Calculated properties

formula  symmetry  method  net spin moment [Bohr magnetons per atom]
OsCeGeH₂  Cmcm, orthorhombic  r²SCAN  0.16
OsAlAcO₆  P312, trigonal  r²SCAN  0.00
CoPt2Ge4  C2/m  r²SCAN  0.00
Cu₂YBaO₅  P4/mmm, tetragonal  r²SCAN  0.00
V₂AmCr₂La₃O₁₂  P2, monoclinic  r²SCAN+U  0.00
GaZnLa₆  I4/mmm, tetragonal  r²SCAN  0.00
V2CrGa  P42/mmc  r²SCAN  0.00
Ni₃As  Cmcm, orthorhombic  r²SCAN  0.06
Cu₂Y₄SrBaO₁₀  Pmc2₁, orthorhombic  r²SCAN  0.00
MoLaBa₂O₆  C2/m, monoclinic  r²SCAN+U  0.00
NiEuB₃O₇  Cmme, orthorhombic  r²SCAN+U  0.67
LuTiF6  Immm  r²SCAN+U  0.12
Cu₄CaSr₂O₈  Cmmm, orthorhombic  r²SCAN  0.00
TiFeO₄  I-4m2, tetragonal  r²SCAN+U  0.67
C₁₁H₁₄Cl₂F₄N₂OOs  P-1, triclinic  r²SCAN+rVV10  0.06
MnMgTlCl₅  C2/c, monoclinic  r²SCAN+U+rVV10  0.00
Ni₃MnP₄O₁₆  Pm, monoclinic  r²SCAN+U  0.29
FeSr₃Sb₂O₉  C2/m, monoclinic  r²SCAN+U  0.00
Ga₂CuO₄  I4₁/amd, tetragonal  r²SCAN+U  0.00
NbI₅Br  Cm, monoclinic  r²SCAN+rVV10  0.00
VMn₂F₆  P4₂/mnm, tetragonal  r²SCAN+U  0.00
TiCrSe₃  P2₁/m, monoclinic  r²SCAN  0.80
Pt₉NiCo₂  P4/mmm, tetragonal  r²SCAN  0.65
Cu₂VZrGe₄  P4mm, tetragonal  r²SCAN  0.01
GaSc₆Sb₂  P-62m, hexagonal  r²SCAN  0.66
ZnIrRhV  Pmm2, orthorhombic  r²SCAN  0.24
RhBa₃LiO₆  C2/c, monoclinic  r²SCAN  0.18
Mn₃Si₂Te₆  P-31c, trigonal  r²SCAN+rVV10  0.45
MnHg₂KCl₈  P-1, triclinic  r²SCAN+U+rVV10  0.00
CdCu₂Cs₃Cl₉  P-3m1, trigonal  r²SCAN+rVV10  0.00
MoBaF₆  P-1, triclinic  r²SCAN+U  0.25
Y16Mg3Ir4Al  R3m  r²SCAN  0.08